Computed values

| Formula | Case | Theory | Remark | Isotropic ¹¹⁹Sn hyperfine coupling constant A_iso [MHz] | ¹¹⁹Sn dipolar hyperfine coupling T (A∥ = a_iso + 2T) [MHz] |
|---|---|---|---|---|---|
| cassiterite (tin dioxide) | silver substitutional on tin, charge -1, spin 1, about D2h symmetry, nucleus: Sn with 6 O at 2.02 to 2.08 Å, 3.71 Å from the atom with the most spin, mean of 4 alike | PBEsol on HSE06 geometries | the isotropic part lacks core polarization | 2.12 | -2.71 |